{"compound": "Ti2TaFe", "space_group": "I4/mmm", "method": "PBEsol", "remark": "doubtful: it relaxed to a cell whose proportions differ from the given one's by over 8%", "mean atomic volume [Å³ per atom]": 15}
{"compound": "LiAuP2 (010)", "space_group": "C2/m", "system": "4.8 Å thick", "method": "TM", "computed Eg [eV]": 1.3}
{"compound": "wurtzite CdTe", "space_group": "P63mc", "system": "(10-10) surface, 4.0 Å film", "method": "PBE0@PBE", "electron affinity χ [eV]": 3.0, "lab value": "CdTe (F-43m): electron affinity = 4.2 eV"}
{"compound": "Mg2Sc2Pd (110)", "space_group": "I4/mmm", "system": "4.6 Å thick", "method": "r2SCAN", "surface energy [J/m^2]": 1.1}
{"compound": "InAu2Sb", "space_group": "R-3m", "method": "vdW-DF3-opt2", "remark": "doubtful: it includes the strain energy of another functional's geometry", "formation energy per atom [eV per atom]": -0.1}
{"compound": "Sc2FeAg (110)", "space_group": "P4/mmm", "system": "6.6 Å thick", "method": "HSE06", "remark": "doubtful", "DOS within ~0.2 eV of EF [states/eV per atom]": 0.635}
{"compound": "La2ScFeO6", "space_group": "P-1", "system": "neutral Li interstitial defect (Li_i), 30 atoms/cell", "method": "PBEsol", "remark": "not the ground state", "largest host-atom relaxation distance [Å]": 0.720}
{"compound": "MnAsSe (001)", "space_group": "P21/c", "system": "10.7 Å thick", "method": "LDA", "computed Eg [eV]": 0.0}
{"compound": "1T-tantalum disulfide", "system": "O substituting for S (O_S), 5.56% O-doped", "method": "HSEsol+SOC", "remark": "doubtful: the cells may differ in a second way, such as a distortion that only some of them made, so their differences needn't come from the stated change", "DOS within ~0.4 eV of EF [states/eV per atom]": 0.302}
{"compound": "In3SnBi", "space_group": "C2/m", "system": "(001) surface, 10.6 Å film", "method": "HSE12s+SOC", "work function [eV]": 4.0}
{"compound": "ordered HfS1.5Te0.5", "space_group": "Pm", "method": "LDA", "remark": "doubtful: it includes the strain energy of another functional's geometry", "formation energy per atom [eV per atom]": -1.5}
{"compound": "Nb3Ga2C", "space_group": "P4132", "method": "PBEsol", "min. optical phonon freq. at Γ (imag. as negative) [cm-1]": 104.7}
{"compound": "A15 Ti3Ir", "system": "Au substituting for Ir (Au_Ir), substituted fraction x = 1/8", "method": "r2SCAN", "energy of substitution [eV]": 0.9}
{"compound": "Ba4BiI5", "space_group": "Immm", "system": "neutral vacancy on the I sublattice (V_I) (4-fold site), 30 atoms/cell", "method": "r2SCAN+D3(BJ)-ATM", "net spin magnetisation per cell [Bohr magnetons]": 1, "largest on-site spin moment [Bohr magnetons]": 0.041}
{"compound": "MgZn5S3Se3", "space_group": "Cm", "system": "neutral vacancy on the Se sublattice (V_Se) (site 1 of 3), 36-atom cell, μi = μi(pure element)", "method": "HSE06", "formation enthalpy [eV]": 3.9}
{"compound": "In6GaAs2Sb5", "space_group": "Cm", "system": "neutral Sb-on-As antisite (next to 1 Ga and 3 In), 42-atom cell, from the pure elements", "method": "AM05", "remark": "doubtful: it includes the strain energy of another functional's geometry", "formation enthalpy [eV]": 0.2}
{"compound": "BaSnPbTe3", "space_group": "C2/m", "method": "r2SCAN", "mean atomic volume [Å³ per atom]": 37}
{"compound": "ordered In0.25Al0.75As0.75Sb0.25 (11-20)", "space_group": "R3m", "system": "6.3 Å thick", "method": "HSE06", "computed smallest direct gap [eV]": 0.886}
{"compound": "ZrAuGa (001)", "space_group": "Pnma", "system": "11.8 Å thick", "method": "r2SCAN", "avg. NN distance rNN [Å]": 2.680, "film thickness t from the outermost nuclear positions [Å]": 10.36, "shortest interatomic contact [Å]": 2.584}
{"compound": "MgZnScAs2", "space_group": "P3m1", "method": "r2SCAN", "DOS within ~0.4 eV of EF [states/eV per atom]": 0.439}
{"compound": "Pt5Ge", "space_group": "C2/m", "system": "neutral vacancy on the Pt sublattice (V_Pt) (next to 1 Ge and 11 Pt), 36 atoms/cell", "method": "r2SCAN", "DOS within ~0.4 eV of EF [states/eV per atom]": 0.740}
{"compound": "Au2SiTe4", "space_group": "I-42m", "method": "r2SCAN+SOC", "remark": "doubtful: it includes the strain energy of another functional's geometry", "formation energy per atom [eV per atom]": 0.0}
{"compound": "Ti4WIn3", "space_group": "P4/mmm", "method": "SCAN+rVV10", "DOS within ~0.4 eV of EF [states/eV per atom]": 0.705}
{"compound": "MgSc4PdCu2 (11-20)", "space_group": "R-3m", "system": "7.0 Å thick", "method": "LDA", "DOS within ~0.2 eV of EF [states/eV per atom]": 1.107}